DFT results

rev-vdW-DF2 predicts that Al2AuMg8(001) surface in Immm, no. 71 (7.1 Å thick) (remark: doubtful) has an electronic density of states near the Fermi level (within about 0.2 eV) of 0.561 states/eV per atom.
DFT-LDA gives the (100) surface of W8Ru in I4/mmm (9.4 Å film) an electronic density of states near the Fermi level (within about 0.2 eV) of 0.940 states/eV per atom.
v2-sregTM predicts that AgTiZr(100) surface in I4mm, no. 107 (9.3 Å thick) has an electronic density of states near the Fermi level (within about 0.2 eV) of 1.192 states/eV per atom.
DFT (r2SCAN) gives AsMgNi2(010) surface in Cmcm, no. 63 (4.8 Å thick) an electronic density of states near the Fermi level (within about 0.2 eV) of 0.507 states/eV per atom.